Simulation summary

At the DFT (r2SCAN) level, Sc substituting for Li in Li2O in Fm-3m (1 in 32) shows a substitutional energy of 4.5 eV.